First-principles data

[EAM (force field)] Ti2AgAl3 in Cmmm, #65, -1.5% (010) biaxial strain (remark: doubtful: it relaxed to a cell whose proportions differ from the given one's by over 8%): energy relative to the unstrained cell = 1.387 meV/atom, mean in-plane stress, positive in tension = -0.881 GPa
[SevenNet-0 (machine-learned potential)] BaMgIn3 in I-4m2, #119, +1% (001) biaxial strain: energy relative to the unstrained cell = 0.713 meV/atom, mean in-plane stress, positive in tension = 0.374 GPa
[rVV10] trigonal Se in P3121, +3% uniaxial strain along [0001]: energy relative to the unstrained cell = 4.407 meV/atom, uniaxial stress, positive in tension = 1.816 GPa
[r2SCAN] BeAg2GeTe3Se in P1, -1.5% biaxial strain in the (001) plane: energy relative to the unstrained cell = 2.105 meV/atom, mean in-plane stress, positive in tension = -0.845 GPa
[r2SCAN] ordered Ge0.25Si0.75 in Cmcm, #63, -1.5% (001) biaxial strain: energy relative to the unstrained cell = 6.347 meV/atom, mean in-plane stress, positive in tension = -3.273 GPa
[Stillinger-Weber (force field)] Hg4ZnSe2Te3 in R3m, -2% biaxial strain in the (11-20) plane: energy relative to the unstrained cell = 5.596 meV/atom, mean in-plane stress, positive in tension = -1.509 GPa
[r2SCAN+rVV10] SeS in P1, +1.5% biaxial strain in the (010) plane (remark: doubtful: it relaxed to a cell whose proportions differ from the given one's by over 8%): energy relative to the unstrained cell = 1.945 meV/atom, mean in-plane stress, positive in tension = 0.817 GPa
[PBEsol] ordered K0.5Rb1.5PdH2 in Amm2, #38, uniaxially strained by -1.6% along [010]: energy relative to the unstrained cell = 0.650 meV/atom, uniaxial stress, positive in tension = -0.599 GPa
[PBEsol] chalcopyrite CuInS2, -3% biaxial (100) strain at constant perpendicular cell length: energy relative to the unstrained cell = 20.49 meV/atom, mean in-plane stress, positive in tension = -5.655 GPa
[r2SCAN] SnSi6C in P-42m, #111, +1.2% (001) biaxial strain: energy relative to the unstrained cell = 2.929 meV/atom, mean in-plane stress, positive in tension = 1.962 GPa
[rigid-ion Morse (force field)] delafossite ScCuO2 in R-3m, #166, +1.5% biaxial (11-20) strain at constant perpendicular cell length: energy relative to the unstrained cell = 7.611 meV/atom, mean in-plane stress, positive in tension = 6.087 GPa
[PET-OMAD-S+D3(BJ) (machine-learned potential)] ordered ZnS0.5Te0.5 in R3m, #160, +3% biaxial (10-10) strain at constant perpendicular cell length: energy relative to the unstrained cell = 18.02 meV/atom, mean in-plane stress, positive in tension = 3.947 GPa
[bond-order (force field)] zinc-blende ZnTe, +3% shear deformation between [001] and [110]: energy relative to the unstrained cell = 2.025 meV/atom, shear stress = 0.785 GPa
[GFN1-xTB (tight binding)] Cu3AgCl4 in I-42m, #121, +0.8% (001) biaxial strain: energy relative to the unstrained cell = 0.286 meV/atom, mean in-plane stress, positive in tension = 0.253 GPa
[PBEsol] Mg4Cd2TeSe5 in P1, #1, uniaxially strained by +1% along [001]: energy relative to the unstrained cell = 0.362 meV/atom, uniaxial stress, positive in tension = 0.420 GPa
[PET-OMat-S (machine-learned potential)] fluorite-type LuH2 in Fm-3m, #225, +3% shear deformation between [001] and [110]: energy relative to the unstrained cell = 2.489 meV/atom, shear stress = 2.499 GPa
[Stillinger-Weber (force field)] Cd4Hg2S4TeSe in P1, #1, +3% (001) biaxial strain: energy relative to the unstrained cell = 16.29 meV/atom, mean in-plane stress, positive in tension = 3.163 GPa
[PBEsol] ordered Ba0.5Sr0.5CuSF in P4mm, #99, +1.2% shear deformation between [110] and [001]: energy relative to the unstrained cell = 0.316 meV/atom, shear stress = 0.490 GPa
[MACE-MPA-0 (machine-learned potential)] PtNiGe2Si2 in R-3m, #166, uniaxially strained by -1.2% along [0001]: energy relative to the unstrained cell = 0.632 meV/atom, uniaxial stress, positive in tension = -1.006 GPa
[r2SCAN] Sc4PSe3 in Pm-3m, #221, -1% (111) biaxial strain: energy relative to the unstrained cell = 1.885 meV/atom, mean in-plane stress, positive in tension = -1.542 GPa
[vdW-DF3-opt2] SrSi2-type BaSi2, uniaxially strained by +1.5% along [001]: energy relative to the unstrained cell = 0.987 meV/atom, uniaxial stress, positive in tension = 0.846 GPa
[r2SCAN+rVV10] ordered W0.25Mo0.75S1.5Te0.5 in P3m1, #156, +2.4% (0001) biaxial strain: energy relative to the unstrained cell = 17.08 meV/atom, mean in-plane stress, positive in tension = 5.535 GPa
[MACE-MPA-0 (machine-learned potential)] ordered Ga0.8Al0.2Sb in Imm2, #44, +6.75% shear deformation between [001] and [010]: energy relative to the unstrained cell = 14.98 meV/atom, shear stress = 2.360 GPa
[PET-MAD-S 1.6 (machine-learned potential)] Zn4SeS2Te in I-4, +1% biaxial strain in the (100) plane: energy relative to the unstrained cell = 1.264 meV/atom, mean in-plane stress, positive in tension = 0.840 GPa